Relaxed structures from a DFT study of La on Ca's site next to interstitial F in CaF2 (Fm-3m)

They can include metastable forms and reference structures, such as a clean host or a free molecule. Learned potentials proposed many of the starting structures, and made any amorphous part.

A periodic cell (Ca39F81La, charge +1, net moment 1 μB), relaxed in HSE06:
121
Lattice="-5.4676 8.2014 8.2014 -8.2014 8.2014 -5.4676 -8.2014 -5.4676 8.2014" pbc="T T T"
F -6.801 6.841 -4.103
F -6.838 4.1 -1.363
F -4.116 4.114 -1.37
F -9.558 6.847 -1.398
F -6.827 6.845 -1.39
F -9.572 9.574 -1.384
Ca -10.883 5.521 -0.05
Ca -8.214 2.729 0.013
Ca -2.795 2.779 -0.006
Ca -5.487 5.477 0.004
Ca -8.185 8.215 -0.007
Ca -10.94 10.92 0.001
F -9.562 6.838 1.343
F -6.826 1.366 1.363
F -4.095 1.369 1.365
F -1.387 1.377 1.362
F -12.406 4.05 1.423
F -9.677 4.103 1.369
F -6.885 4.101 1.364
F -4.138 4.103 1.36
F -12.293 6.762 1.369
F -6.845 6.832 1.36
F -12.307 9.537 1.365
F -9.568 9.551 1.351
F -12.294 12.283 1.357
F -13.509 2.934 2.536
Ca -8.192 0.006 2.724
Ca -5.487 2.722 2.726
Ca -8.229 5.457 2.725
Ca -10.939 8.205 2.722
Ca -13.666 10.939 2.733
Ca -2.779 0.012 2.762
Ca -10.926 2.681 2.797
Ca -13.677 5.553 2.808
F -6.83 -1.367 4.099
F -4.098 -1.364 4.105
F -12.269 1.323 4.15
F -9.559 1.356 4.118
F -6.835 1.356 4.105
F -4.112 1.359 4.104
F -9.553 4.086 4.109
F -6.845 4.079 4.082
F -4.104 4.075 4.082
F -9.588 6.829 4.087
F -6.856 6.821 4.101
F -15.055 6.864 4.125
F -12.315 6.889 4.106
F -15.034 9.586 4.108
F -12.302 9.598 4.097
F -9.578 9.561 4.082
F -15.031 12.318 4.104
F -12.291 12.334 4.09
F -15.021 15.038 4.096
F -15.081 4.179 4.168
F -12.241 4.196 4.209
Ca -5.49 5.393 5.404
Ca -8.254 8.203 5.416
Ca -10.93 -0.01 5.486
Ca -5.479 0.001 5.478
Ca -8.205 2.721 5.474
Ca -13.598 2.761 5.516
Ca -16.418 5.529 5.533
Ca -10.914 5.489 5.5
Ca -13.659 8.232 5.481
Ca -16.396 10.928 5.472
Ca -10.942 10.938 5.461
Ca -13.648 13.631 5.496
F -6.952 -3.988 6.73
F -9.572 -1.379 6.834
F -9.571 1.361 6.842
F -6.834 1.382 6.841
F -15.024 4.112 6.841
F -6.837 4.113 6.831
F -17.778 6.848 6.847
F -15.018 6.841 6.839
F -12.289 6.847 6.841
F -9.545 6.843 6.843
F -6.847 6.832 6.821
F -17.78 9.567 6.793
F -15.041 9.578 6.845
F -12.308 9.58 6.84
F -9.583 9.576 6.823
F -15.025 12.313 6.834
F -6.831 -1.335 6.856
F -12.298 1.374 6.857
F -12.285 4.106 6.884
F -9.566 4.095 6.857
F -17.754 12.301 6.91
Ca -19.141 10.862 8.124
La -8.169 -5.441 8.171
Ca -8.208 0.017 8.207
Ca -10.936 2.725 8.224
Ca -8.237 5.425 8.211
Ca -13.649 5.472 8.217
Ca -16.37 8.183 8.193
Ca -10.935 8.205 8.202
F -20.544 9.494 9.495
F -17.701 9.464 9.487
F -9.59 -1.379 9.569
F -12.31 1.362 9.573
F -9.568 1.362 9.566
F -15.032 4.098 9.568
F -12.298 4.099 9.585
F -9.566 4.094 9.607
F -17.756 6.786 9.564
F -15.019 6.832 9.565
F -12.281 6.834 9.577
F -9.547 6.829 9.575
F -15.013 9.576 9.592
Ca -10.946 -0.009 10.919
Ca -13.68 2.727 10.925
Ca -16.399 5.455 10.919
Ca -10.938 5.46 10.944
Ca -19.063 8.154 10.912
F -12.322 1.338 12.287
F -15.04 4.1 12.305
F -12.295 4.076 12.284
F -17.76 6.812 12.298
F -15.046 6.849 12.279
Ca -13.695 5.535 13.597
F -15.097 4.108 15.022

A periodic cell (Ca39F81La), relaxed in HSE06:
121
Lattice="-5.4676 8.2014 8.2014 -8.2014 8.2014 -5.4676 -8.2014 -5.4676 8.2014" pbc="T T T"
F -6.849 6.835 -4.104
Ca -8.205 5.475 -2.741
F -6.84 4.107 -1.37
F -4.115 4.105 -1.367
F -9.56 6.834 -1.37
F -6.838 6.834 -1.371
F -9.555 9.568 -1.369
Ca -2.74 2.718 0.013
Ca -8.202 2.762 -0.028
Ca -10.938 5.482 -0.006
Ca -5.466 5.482 -0.011
Ca -8.202 8.189 -0.008
Ca -10.944 10.922 -0.007
F -6.837 1.372 1.361
F -4.115 1.368 1.366
F -1.376 1.361 1.37
F -12.327 4.121 1.351
F -9.576 4.094 1.356
F -6.828 4.1 1.357
F -4.081 4.127 1.352
F -12.296 6.839 1.371
F -9.565 6.822 1.366
F -6.833 6.835 1.365
F -9.587 9.538 1.351
F -12.296 9.563 1.372
F -12.293 12.3 1.367
Ca -2.737 -0.002 2.745
Ca -11.003 2.801 2.708
Ca -5.401 2.808 2.714
Ca -8.199 5.465 2.744
Ca -10.95 8.184 2.733
Ca -13.671 5.461 2.761
Ca -13.647 10.951 2.756
La -8.2 0 2.886
F -6.697 -1.503 4.026
F -9.705 1.502 4.026
F -6.697 1.503 4.026
F -4.076 -1.369 4.102
F -12.329 1.366 4.1
F -4.077 1.366 4.104
F -15.041 4.094 4.104
F -12.31 4.107 4.107
F -9.567 4.124 4.099
F -6.83 4.122 4.103
F -4.081 4.113 4.096
F -15.036 6.837 4.121
F -12.299 6.831 4.112
F -9.565 6.841 4.099
F -6.831 6.834 4.1
F -15.03 9.562 4.119
F -12.298 9.569 4.112
F -9.583 9.554 4.098
F -15.029 12.306 4.103
F -12.301 12.312 4.11
F -15.045 15.036 4.099
F -8.197 0.002 5.297
Ca -8.202 -2.68 5.514
Ca -10.883 -0.001 5.511
Ca -5.525 0.002 5.518
Ca -13.672 2.719 5.463
Ca -8.199 2.68 5.515
Ca -16.406 5.471 5.458
Ca -10.917 5.466 5.468
Ca -5.468 5.465 5.469
Ca -13.673 8.2 5.464
Ca -8.187 8.203 5.462
Ca -16.385 10.914 5.457
Ca -10.93 10.946 5.468
F -6.847 -4.112 6.838
F -12.314 1.365 6.833
F -15.031 4.095 6.829
F -12.302 4.099 6.83
F -9.562 4.115 6.833
F -6.832 4.11 6.835
F -17.769 6.832 6.834
F -15.036 6.831 6.848
F -12.297 6.832 6.842
F -9.56 6.841 6.83
F -6.83 6.835 6.832
F -17.768 9.566 6.835
F -15.034 9.566 6.85
F -12.3 9.572 6.843
F -9.567 9.568 6.83
F -17.751 12.281 6.829
F -15.034 12.305 6.827
F -9.635 -1.431 6.904
F -6.773 -1.431 6.91
F -9.636 1.433 6.904
F -6.77 1.435 6.912
Ca -8.202 0.001 8.126
Ca -10.95 2.744 8.213
Ca -13.672 5.443 8.171
Ca -8.186 5.465 8.188
Ca -16.431 8.198 8.177
Ca -10.912 8.2 8.171
Ca -5.471 8.201 8.198
Ca -19.159 10.934 8.196
F -9.56 -1.368 9.578
F -12.304 1.382 9.57
F -9.561 1.363 9.577
F -15.044 4.102 9.557
F -12.302 4.118 9.568
F -9.544 4.081 9.553
F -17.765 6.823 9.561
F -15.036 6.831 9.564
F -12.301 6.838 9.561
F -9.573 6.827 9.557
F -20.501 9.563 9.569
F -17.768 9.573 9.56
F -15.039 9.568 9.565
Ca -10.914 0.014 10.923
Ca -13.672 2.736 10.948
Ca -16.473 5.395 10.912
Ca -10.861 5.4 10.915
Ca -19.132 8.202 10.943
F -15.171 6.7 12.227
F -12.3 1.358 12.299
F -15.036 4.08 12.302
F -12.301 4.077 12.304
F -17.791 6.832 12.302
F -15.034 4.091 15.036

A periodic cell (Ca39F81La, charge +1, net moment 1 μB), relaxed in DD-r2SCAN (45.6% exact exchange):
121
Lattice="-5.4035 8.1053 8.1053 -8.1053 8.1053 -5.4035 -8.1053 -5.4035 8.1053" pbc="T T T"
F -6.706 6.763 -4.056
Ca -8.09 5.366 -2.666
F -4.068 4.068 -1.355
F -9.454 6.757 -1.37
F -6.748 6.765 -1.375
F -9.458 9.458 -1.367
F -6.757 4.051 -1.346
Ca -8.112 2.697 0.011
Ca -2.76 2.751 -0.005
Ca -10.784 5.427 -0.02
Ca -5.419 5.413 0.005
Ca -8.097 8.112 -0.005
Ca -10.809 10.795 -0.001
F -6.746 1.351 1.346
F -4.045 1.352 1.35
F -6.786 4.054 1.348
F -4.081 4.058 1.346
F -9.457 6.754 1.333
F -6.765 6.753 1.344
F -12.161 9.441 1.348
F -9.454 9.442 1.336
F -12.148 12.148 1.341
F -1.377 1.369 1.355
F -12.253 4.002 1.407
F -9.53 4.049 1.356
F -12.154 6.713 1.355
F -13.361 2.862 2.545
Ca -8.096 0.008 2.691
Ca -2.747 0.004 2.74
Ca -10.791 2.665 2.748
Ca -5.419 2.692 2.693
Ca -8.126 5.395 2.692
Ca -10.809 8.114 2.689
Ca -13.505 10.811 2.7
Ca -13.5 5.488 2.758
F -6.749 -1.344 4.046
F -6.764 4.034 4.034
F -4.052 4.029 4.034
F -9.469 6.753 4.038
F -12.155 9.483 4.049
F -9.464 9.456 4.034
F -12.147 12.19 4.043
F -4.056 -1.354 4.064
F -12.129 1.315 4.095
F -9.446 1.343 4.066
F -6.753 1.346 4.055
F -4.063 1.345 4.057
F -9.443 4.045 4.061
F -14.889 4.128 4.117
F -12.102 4.139 4.146
F -6.768 6.745 4.053
F -14.871 6.781 4.073
F -12.158 6.803 4.06
F -14.855 9.471 4.055
F -14.853 12.174 4.056
F -14.853 14.854 4.059
Ca -5.419 5.335 5.34
Ca -8.156 8.109 5.349
Ca -10.8 -0.006 5.418
Ca -5.413 0.005 5.412
Ca -8.108 2.692 5.408
Ca -10.784 5.427 5.431
Ca -13.495 8.133 5.414
Ca -16.2 10.8 5.405
Ca -10.811 10.812 5.398
Ca -13.438 2.73 5.46
Ca -16.22 5.464 5.465
F -6.835 -3.949 6.657
F -6.774 6.745 6.733
F -17.56 9.45 6.718
F -9.461 9.464 6.744
F -9.459 -1.36 6.755
F -6.755 -1.326 6.769
F -9.457 1.347 6.761
F -12.151 1.357 6.777
F -6.753 1.363 6.76
F -9.453 4.046 6.77
F -14.849 4.063 6.76
F -12.137 4.062 6.799
F -6.754 4.064 6.752
F -17.569 6.767 6.766
F -14.839 6.761 6.758
F -12.145 6.767 6.761
F -9.432 6.764 6.764
F -14.856 9.464 6.76
F -12.155 9.468 6.759
F -17.549 12.154 6.8
F -14.855 12.162 6.76
Ca -18.901 10.754 8.029
La -8.086 -5.377 8.077
Ca -8.109 0.015 8.11
Ca -10.804 2.694 8.127
Ca -13.489 5.409 8.12
Ca -8.142 5.359 8.112
Ca -16.177 8.091 8.095
Ca -10.805 8.11 8.106
F -17.543 6.712 9.447
F -20.29 9.388 9.386
F -17.499 9.368 9.382
F -9.469 -1.361 9.456
F -12.164 1.347 9.46
F -9.454 1.346 9.456
F -14.854 4.049 9.454
F -9.453 4.045 9.483
F -12.153 4.051 9.471
F -9.436 6.749 9.464
F -14.842 6.752 9.454
F -12.137 6.756 9.463
F -14.841 9.461 9.472
Ca -10.813 -0.006 10.793
Ca -13.517 2.696 10.797
Ca -16.202 5.393 10.79
Ca -10.808 5.399 10.812
Ca -18.839 8.052 10.784
F -12.171 1.329 12.144
F -12.154 4.037 12.145
F -14.868 6.771 12.136
F -14.862 4.053 12.159
F -17.548 6.735 12.155
Ca -13.527 5.472 13.439
F -14.913 4.074 14.835

A periodic cell (Ca39F81La), relaxed in DD-r2SCAN (45.6% exact exchange):
121
Lattice="-5.4035 8.1053 8.1053 -8.1053 8.1053 -5.4035 -8.1053 -5.4035 8.1053" pbc="T T T"
F -6.767 6.755 -4.054
Ca -8.11 5.412 -2.707
F -6.761 4.061 -1.352
F -9.452 6.754 -1.352
F -6.76 6.755 -1.352
F -9.448 9.457 -1.352
F -4.068 4.056 -1.348
Ca -8.108 2.733 -0.027
Ca -2.71 2.686 0.016
Ca -10.813 5.418 -0.004
Ca -5.403 5.418 -0.008
Ca -8.109 8.094 -0.007
Ca -10.818 10.796 -0.005
F -6.752 1.363 1.343
F -9.465 4.049 1.342
F -12.185 4.074 1.336
F -6.75 4.054 1.343
F -4.035 4.081 1.338
F -9.478 9.426 1.336
F -1.361 1.345 1.357
F -4.068 1.351 1.353
F -9.455 6.744 1.352
F -12.154 6.757 1.357
F -6.756 6.756 1.351
F -12.153 9.453 1.359
F -12.15 12.158 1.353
Ca -2.707 -0.001 2.714
Ca -10.876 2.769 2.679
Ca -5.339 2.776 2.685
Ca -13.511 5.397 2.731
Ca -8.104 5.402 2.713
Ca -10.823 8.089 2.704
Ca -13.487 10.825 2.727
La -8.106 0.001 2.851
F -6.619 -1.485 3.991
F -9.593 1.486 3.991
F -6.621 1.488 3.991
F -4.034 -1.351 4.055
F -12.181 1.35 4.053
F -4.036 1.351 4.056
F -14.866 4.046 4.059
F -12.167 4.06 4.064
F -9.456 4.072 4.053
F -6.752 4.072 4.056
F -4.033 4.069 4.051
F -14.863 6.758 4.071
F -12.156 6.751 4.067
F -9.455 6.76 4.053
F -6.753 6.755 4.054
F -9.474 9.441 4.053
F -14.855 9.451 4.069
F -12.154 9.457 4.066
F -14.854 12.163 4.057
F -12.155 12.169 4.064
F -14.869 14.861 4.053
F -8.103 0.001 5.26
Ca -10.755 0 5.449
Ca -13.513 2.688 5.402
Ca -16.216 5.408 5.395
Ca -10.792 5.402 5.406
Ca -5.405 5.402 5.407
Ca -13.515 8.104 5.401
Ca -8.093 8.107 5.4
Ca -16.195 10.787 5.393
Ca -10.803 10.818 5.407
Ca -8.107 -2.646 5.451
Ca -5.464 0.003 5.455
Ca -8.104 2.649 5.452
F -14.86 12.162 6.748
F -6.766 -4.063 6.76
F -9.525 -1.415 6.825
F -6.694 -1.415 6.831
F -12.171 1.35 6.755
F -9.526 1.419 6.824
F -6.69 1.421 6.832
F -14.86 4.047 6.75
F -12.161 4.052 6.752
F -9.453 4.067 6.756
F -6.752 4.063 6.757
F -17.564 6.753 6.754
F -14.862 6.753 6.768
F -12.156 6.753 6.763
F -9.449 6.761 6.751
F -6.751 6.755 6.754
F -17.562 9.457 6.755
F -14.859 9.454 6.77
F -12.159 9.461 6.764
F -9.456 9.456 6.751
F -17.543 12.136 6.752
Ca -8.107 0.002 8.024
Ca -10.824 2.713 8.119
Ca -13.514 5.378 8.076
Ca -8.091 5.402 8.094
Ca -16.242 8.103 8.081
Ca -10.784 8.105 8.076
Ca -5.408 8.106 8.104
Ca -18.935 10.808 8.101
F -9.432 4.034 9.443
F -14.869 4.053 9.446
F -17.56 6.744 9.45
F -9.46 6.748 9.447
F -12.152 6.751 9.447
F -17.562 9.462 9.449
F -9.451 -1.35 9.465
F -9.451 1.349 9.463
F -12.164 1.366 9.461
F -12.162 4.069 9.458
F -14.869 6.746 9.45
F -20.262 9.452 9.459
F -14.87 9.463 9.45
Ca -10.788 0.015 10.795
Ca -13.514 2.705 10.82
Ca -16.282 5.332 10.786
Ca -10.735 5.337 10.79
Ca -18.909 8.107 10.815
F -14.996 6.621 12.095
F -12.158 1.345 12.156
F -14.862 4.037 12.159
F -12.159 4.035 12.161
F -17.58 6.753 12.159
F -14.86 4.044 14.862

A periodic cell (Ca39F81La, charge +1, net moment 1 μB), relaxed in r2SCAN:
121
Lattice="-5.4383 8.1575 8.1575 -8.1575 8.1575 -5.4383 -8.1575 -5.4383 8.1575" pbc="T T T"
F -6.748 6.796 -4.073
F -6.799 4.077 -1.355
F -4.093 4.094 -1.363
F -9.506 6.809 -1.388
F -6.789 6.81 -1.386
F -9.519 9.522 -1.376
Ca -8.168 2.714 0.012
Ca -2.775 2.766 -0.006
Ca -10.829 5.488 -0.045
Ca -5.455 5.45 0.002
Ca -8.14 8.171 -0.007
Ca -10.88 10.863 0.001
F -9.512 6.803 1.337
F -9.515 9.504 1.344
F -12.226 12.214 1.349
F -6.789 1.36 1.354
F -4.071 1.363 1.357
F -1.381 1.378 1.358
F -12.336 4.026 1.418
F -9.624 4.08 1.362
F -6.844 4.08 1.355
F -4.113 4.084 1.352
F -12.228 6.725 1.361
F -6.808 6.796 1.351
F -12.239 9.486 1.357
F -13.486 2.862 2.579
Ca -8.148 0.009 2.708
Ca -2.76 0.012 2.747
La -16.267 2.75 2.685
Ca -5.456 2.708 2.709
Ca -8.184 5.429 2.709
Ca -10.878 8.162 2.708
Ca -13.59 10.88 2.717
Ca -10.88 2.671 2.778
Ca -13.599 5.511 2.79
F -6.79 -1.355 4.073
F -4.076 -1.356 4.084
F -12.2 1.312 4.132
F -9.508 1.35 4.094
F -6.797 1.351 4.082
F -4.089 1.353 4.081
F -9.504 4.067 4.087
F -6.811 4.056 4.057
F -4.08 4.053 4.058
F -14.97 6.829 4.101
F -12.242 6.848 4.084
F -9.532 6.795 4.064
F -6.816 6.785 4.076
F -14.951 9.535 4.084
F -12.232 9.544 4.074
F -9.524 9.513 4.06
F -14.948 12.252 4.083
F -12.223 12.269 4.067
F -14.936 14.953 4.08
F -14.995 4.168 4.163
F -12.172 4.173 4.174
Ca -5.449 0.002 5.447
Ca -8.161 2.708 5.443
Ca -5.461 5.363 5.372
Ca -13.582 8.187 5.449
Ca -8.204 8.161 5.386
Ca -16.306 10.869 5.443
Ca -10.88 10.882 5.431
Ca -10.867 -0.01 5.459
Ca -13.521 2.751 5.48
Ca -16.331 5.504 5.505
Ca -10.851 5.463 5.469
Ca -13.576 13.555 5.47
F -6.878 -3.96 6.685
F -9.517 -1.369 6.799
F -6.795 -1.331 6.816
F -12.23 1.368 6.82
F -9.517 1.356 6.806
F -6.796 1.374 6.803
F -14.941 4.092 6.808
F -12.214 4.089 6.84
F -9.512 4.074 6.819
F -6.799 4.09 6.794
F -17.685 6.815 6.813
F -14.933 6.807 6.802
F -12.221 6.812 6.804
F -9.49 6.809 6.807
F -6.812 6.792 6.777
F -17.68 9.515 6.761
F -14.955 9.528 6.806
F -12.236 9.531 6.803
F -9.522 9.526 6.786
F -14.945 12.246 6.799
F -17.659 12.236 6.874
Ca -16.279 8.143 8.147
Ca -19.034 10.808 8.093
Ca -8.16 0.017 8.164
Ca -10.874 2.712 8.179
Ca -13.574 5.445 8.172
Ca -8.188 5.398 8.166
Ca -10.873 8.163 8.157
F -20.429 9.425 9.433
F -17.603 9.428 9.437
F -9.534 -1.367 9.518
F -12.242 1.357 9.52
F -9.515 1.357 9.517
F -14.948 4.078 9.516
F -12.229 4.078 9.53
F -17.657 6.757 9.509
F -14.936 6.797 9.514
F -12.212 6.8 9.525
F -9.493 6.794 9.524
F -14.935 9.526 9.538
F -9.512 4.074 9.556
Ca -18.958 8.117 10.85
Ca -10.886 -0.005 10.861
Ca -13.604 2.713 10.866
Ca -16.308 5.429 10.859
Ca -10.877 5.433 10.885
F -12.254 1.335 12.22
F -14.957 4.079 12.237
F -12.229 4.058 12.218
F -17.661 6.778 12.232
F -14.964 6.816 12.212
Ca -13.616 5.509 13.522
F -15.004 4.099 14.93

A periodic cell (Ca39F81La), relaxed in r2SCAN:
121
Lattice="-5.4383 8.1575 8.1575 -8.1575 8.1575 -5.4383 -8.1575 -5.4383 8.1575" pbc="T T T"
F -6.811 6.799 -4.081
Ca -8.162 5.447 -2.725
F -6.804 4.087 -1.361
F -4.094 4.083 -1.357
F -9.512 6.798 -1.361
F -6.803 6.798 -1.362
F -9.507 9.518 -1.361
Ca -2.727 2.703 0.016
Ca -8.16 2.75 -0.027
Ca -10.882 5.454 -0.005
Ca -5.438 5.453 -0.009
Ca -8.161 8.146 -0.007
Ca -10.888 10.865 -0.005
F -12.265 4.102 1.344
F -4.06 4.108 1.345
F -9.54 9.486 1.343
F -6.794 1.373 1.351
F -4.094 1.359 1.362
F -1.369 1.354 1.365
F -9.526 4.076 1.351
F -6.793 4.081 1.351
F -12.233 6.802 1.365
F -9.516 6.787 1.361
F -6.799 6.8 1.36
F -12.232 9.513 1.367
F -12.229 12.236 1.361
Ca -2.724 -0.001 2.732
Ca -10.947 2.788 2.695
Ca -5.373 2.795 2.701
Ca -13.599 5.432 2.749
Ca -8.157 5.437 2.731
Ca -10.893 8.141 2.721
Ca -13.574 10.894 2.745
La -8.158 0.001 2.87
F -6.659 -1.497 4.019
F -9.658 1.498 4.018
F -6.66 1.5 4.018
F -4.059 -1.359 4.082
F -12.261 1.358 4.079
F -4.06 1.359 4.083
F -14.961 4.073 4.085
F -12.245 4.086 4.09
F -9.516 4.1 4.079
F -6.796 4.1 4.082
F -4.06 4.094 4.077
F -14.958 6.802 4.098
F -12.234 6.795 4.092
F -9.516 6.804 4.079
F -6.797 6.798 4.08
F -14.951 9.512 4.096
F -12.233 9.518 4.092
F -9.535 9.502 4.079
F -14.95 12.241 4.083
F -12.234 12.248 4.091
F -14.965 14.956 4.079
F -8.156 0.002 5.293
Ca -13.6 2.705 5.436
Ca -16.32 5.443 5.43
Ca -10.86 5.437 5.441
Ca -5.44 5.437 5.441
Ca -13.602 8.157 5.436
Ca -8.144 8.159 5.434
Ca -16.299 10.856 5.428
Ca -10.873 10.888 5.441
Ca -8.16 -2.664 5.487
Ca -10.825 -0.001 5.484
Ca -5.498 0.003 5.491
Ca -8.157 2.666 5.488
F -6.811 -4.089 6.803
F -12.249 1.359 6.798
F -14.954 4.073 6.794
F -12.238 4.078 6.795
F -9.514 4.093 6.799
F -6.796 4.089 6.8
F -17.677 6.796 6.798
F -14.958 6.796 6.812
F -12.234 6.796 6.806
F -9.51 6.804 6.794
F -6.795 6.799 6.797
F -17.675 9.517 6.799
F -14.954 9.515 6.814
F -12.236 9.522 6.807
F -9.516 9.517 6.794
F -17.656 12.215 6.795
F -14.955 12.241 6.792
F -9.586 -1.424 6.87
F -6.738 -1.424 6.876
F -9.587 1.427 6.87
F -6.734 1.43 6.878
Ca -8.159 0.002 8.079
Ca -13.601 5.413 8.128
Ca -8.143 5.437 8.146
Ca -16.346 8.155 8.133
Ca -10.854 8.157 8.128
Ca -10.894 2.731 8.172
Ca -5.443 8.158 8.156
Ca -19.058 10.878 8.153
F -9.511 -1.359 9.527
F -12.241 1.374 9.521
F -9.511 1.357 9.525
F -14.965 4.079 9.507
F -12.24 4.095 9.52
F -9.492 4.059 9.503
F -17.674 6.788 9.511
F -14.966 6.788 9.51
F -12.228 6.794 9.508
F -9.52 6.791 9.508
F -20.393 9.513 9.52
F -17.676 9.523 9.51
F -14.968 9.525 9.51
Ca -10.857 0.016 10.865
Ca -13.601 2.722 10.89
Ca -16.388 5.366 10.855
Ca -10.803 5.371 10.858
Ca -19.031 8.159 10.885
F -12.236 1.353 12.234
F -14.957 4.062 12.237
F -12.238 4.059 12.24
F -15.095 6.661 12.175
F -17.695 6.797 12.237
F -14.956 4.07 14.957
